Simulation summary

Ba9Sc2Si6O24 (R-3) / a search for hops corrected in HSE06 (with a learned potential, which alone relaxed some or all structures) / HSE06 migration barrier of interstitial Cu along the lowest-energy path 1.30 eV
Ba2LuHO3 (P4/nmm) / r2SCAN+rVV10 / net spin moment 0.0 μB per atom
Sr5CuIr4O18 (P1) / r²SCAN / bulk modulus B0 60 GPa
Zn2Sc3In5Sn2O18(01-1) (P-1) / r²SCAN / γ_surf 1.2 J m-2
NaLiCaBr4 (Pnma) / r²SCAN / formation enthalpy -2.0 eV atom⁻¹
Sr3Ag5 (R-3m) / r2SCAN+rVV10, with faces that a learned potential relaxed and DFT didn't / 5 nm particle formation energy from slabs optimized with a machine learning potential rather than DFT -0.086 eV atom⁻¹
BaCu2VO5 (P212121) / r²SCAN / V/N 14 Å^3/atom
Cs2Cd3S5 (C2) / r2SCANh / calculated VBM–CBM gap 2.7 eV